DFT results

initially bare Cu(111), then modified (added F: 9.1 per nm²), recoil ejection of F from the surface, kick along the outward normal to the F atom, which has 3 F-Cu bonds to the surface and is outermost, 0.66 nm² cell at 0 K by PBEsol on r²SCAN geometries (remark: the same calculation in r2SCAN missed its lab check on differences between elements' cohesive energies) -> frozen-atom removal energy (to take neutral F far away with every atom frozen) 4.03 eV
amorphous In-Ga-Zn oxide (In:Ga:Zn = 1:4:1), O atom (bonded to 1 In, 1 Ga and 2 Zn; 3.86 Å from the defect) at interstitial H (charge +1; as a hydroxyl; nearest metals Zn at 2.4 Å, In at 2.7 Å, In at 2.8 Å, Zn at 2.9 Å and Ga at 3.2 Å) by HSE06 on r²SCAN geometries (remark: such values missed their lab check; a learned potential made the glass) -> quadrupole coupling C_Q of ¹⁷O 3.51 MHz
antipolar orthorhombic (Pbca) Hf0.5Zr0.5O2 with Be on 3.12% of the cation sites and compensating vacancies on 1.56% of the O sites, clamped to the polar phase's (001) plane at +2% biaxial strain, in its own lowest orientation, one quasi-random Zr16Hf15BeO63 cell by PBEsol (remark: not checked against measurements) -> energy relative to the polar Pca21 film -19.4 meV per formula unit
GaN, aluminum–vacancy defect pair (AlGa–VGa), charge -3, C1 symmetry, local vibrational mode: the 5th highest of 5 found about its light atoms, in a phonon gap by r2SCAN (remark: its lab check passed, but had no case like this) -> harmonic wavenumber 389 cm-1